DFT results

When Mg4Zn3HgF8 (R-3m) is calculated with HSE06 (remark: doubtful: it includes the strain energy of another functional's geometry), the energy of mixing from MgHgF2 and MgZnF2 in the R-3m structure is -3.362 meV/atom.
When the magnesium zinc mercury fluoride Mg₄ZnHg₃F₈ (R-3m) is calculated with HSE06 (remark: doubtful: it includes the strain energy of another functional's geometry), the energy of mixing from MgHgF2 and MgZnF2 in the R-3m structure is -3.368 meV/atom.